Calculated properties

r2SCAN+rVV10 predicts that a free-standing (011) film of 4 cation layers cut from polar orthorhombic (Pca21) HfO2 (polar axis c, with 1 × (F⁻ added on the positive face and O replaced by F on the negative face) per 37 Å² cell) (remark: not checked against measurements; the k-mesh can miss a band edge) has an ionisation energy E_I on the P+ side of 8.33 eV, an E_vac − E_VBM at the negative polar surface of 6.44 eV, an EA of the positively polarized surface of 3.81 eV, an E_vac − E_CBM at the negative polar face of 1.92 eV and a computed band-gap energy (counting any surface states) of 4.52 eV.